r²SCAN+SOC run on Ni₃Pd₃Pt₂ in Immm, #71 finished: anisotropy constant K = 0.72 MJ/m³, magnetic anisotropy energy (MAE) = 0.16 meV per magnetic atom, μ₀H_a = 3.7 T, magnetic hardness parameter √(K/(μ₀M_s²)) = 1.96, upper bound on (BH)_max = 47 kJ/m³
r²SCAN+SOC run on Fe₅Co₆Zn in Immm, #71 finished: anisotropy constant K = 0.035 MJ/m³, magnetic anisotropy energy (MAE) = 0.0027 meV per magnetic atom, μ₀H_a = 0.043 T, upper bound on (BH)_max = 69 kJ/m³
r²SCAN+SOC run on C₁₈H₁₂MnN₂O₄ in P1̄, #2 finished: anisotropy constant K = 0.010 MJ/m³, magnetic anisotropy energy (MAE) = 0.026 meV per magnetic atom
r²SCAN+SOC run on Ni₂Cu in I4/mmm, #139 finished: anisotropy constant K = -1.15 MJ/m³, magnetic anisotropy energy (MAE) = -0.12 meV per magnetic atom